DFT results

formula, symmetry, case, theory, remark, surface energy [J m⁻²]
trigonal Sr2MgS3, "P-3m1, No. 164", "(10-10) slab, 7.0 Å film", PET-OMat-S (machine-learned potential), -, 0.70
trigonal YCu2As2, "P-3m1, No. 164", "(11-20) slab, 8.1 Å film", N12, doubtful: it includes the strain energy of another functional's geometry, 0.85
tetragonal MoFe4, "I4/m, No. 87", "(101) slab, 7.9 Å film", optPBE-vdW, doubtful: it includes the strain energy of another functional's geometry, 2.79
rhombohedral YScCS, "R3m, No. 160", "(11-20) slab, 8.9 Å film", DFT-HSE06, doubtful: it includes the strain energy of another functional's geometry, 1.77
tetragonal SrSiAs2, "I-42d, No. 122", "(110) slab, 5.0 Å film", N12-SX, doubtful: it includes the strain energy of another functional's geometry, 0.52
BaCuAs, P213, "(001) surface, 13.2 Å film", DFT-r2SCAN, -, 0.64
rhombohedral B2PSb, "R3m, No. 160", "(11-20) slab, 5.2 Å film", vdW-DF-cx, doubtful: it includes the strain energy of another functional's geometry, 1.47
rhombohedral LiRuO3, "R-3c, No. 167", "(11-20) slab, 10.1 Å film", DFT-HSE06, doubtful: it includes the strain energy of another functional's geometry, 0.51
tetragonal TaIrZn2, "I-4m2, No. 119", "(100) slab, 8.3 Å film", DFT-PBEsol, -, 2.15
trigonal NaRhS2, "P-3m1, No. 164", "(11-20) slab, 7.2 Å film", DFT (LDA), doubtful: it includes the strain energy of another functional's geometry, 1.16
tetragonal Y4Ge2N, "I4/mmm, No. 139", "(001) slab, 7.5 Å film", DFT-HSE06, doubtful: it includes the strain energy of another functional's geometry, 0.91
CeRu4Sn6, I-42m, "(001) surface, 4.9 Å film", DFT-r2SCAN, -, 1.49
FrRuF6, R-3m, "(11-20) surface, 12.2 Å film", HISS, doubtful: it includes the strain energy of another functional's geometry, 0.07
tetragonal Sc5MnCu4, "P4/mmm, No. 123", "(110) slab, 9.0 Å film", DFT-PBEsol, -, 1.37
tetragonal Ti5S4, "I4/m, No. 87", "(110) slab, 19.7 Å film", PET-OMat-S (machine-learned potential), -, 0.63
orthorhombic LaInPo2, "Amm2, No. 38", "(110) slab, 9.7 Å film", DFT-PBEsol, -, 0.45
monoclinic Nb8V2Mo, "C2/m, No. 12", "(100) slab, 15.1 Å film", DFT-HSE06, doubtful: it includes the strain energy of another functional's geometry, 2.72
orthorhombic InGaNSb, "Pmn2_1, No. 31", "(100) slab, 9.6 Å film", DFT-PBEsol, -, 0.35
hexagonal CrMo2CN2, "P-6m2, No. 187", "(11-20) slab, 8.5 Å film", DFT-r2SCAN, -, 2.69
orthorhombic Ag2SbTe2Se, "Cmc2_1, No. 36", "(010) slab, 10.8 Å film", MACE-MPA-0 (machine-learned potential), -, 0.11
Ni2AuSn4, R-3m, "(11-20) surface, 10.5 Å film", BEEF-vdW, doubtful: it includes the strain energy of another functional's geometry, 0.74
Cs2SiH2F4, C2/m, "(010) surface, 8.8 Å film", DFT-HSE06, doubtful: it includes the strain energy of another functional's geometry, 0.37
orthorhombic Cu2NiO3, "Pmmn, No. 59", "(010) slab, 14.0 Å film", DFT-r2SCAN, not the ground state; doubtful: it includes the strain energy of another functional's geometry, 1.27
hexagonal Ba3RhC3N3, "P6_3/m, No. 176", "(0001) slab, 8.6 Å film", optPBE-vdW, doubtful: it includes the strain energy of another functional's geometry, 0.62